Calculated properties

With BEEF-vdW, we obtain for Ti5Si3 (pentatitanium trisilicide) (I4/mcm) a near-Fermi-level density of states (DOS, window half-width ≈ 0.4 eV) of 1.081 states/eV per atom.
Calculations on Ge_Al in Ti2MnPt2CuAl2 (P-4m2) (sublattice concentration 1/8) with HSE yield a near-Fermi-level density of states (DOS, window half-width ≈ 0.4 eV) of 0.171 states/eV per atom.
Calculations on Sb substituting for Te in SnMoSe3Te (P3m1) (1 in 4) with r2SCAN+rVV10 yield a near-Fermi-level density of states (DOS, window half-width ≈ 0.4 eV) of 0.268 states/eV per atom.
With r²SCAN, we obtain for Ti4In3 (P63/m) a near-Fermi-level density of states (DOS, window half-width ≈ 0.4 eV) of 0.938 states/eV per atom.